At the r²SCAN level, LaYO2Se (P21/m) shows a bulk modulus of 83 GPa.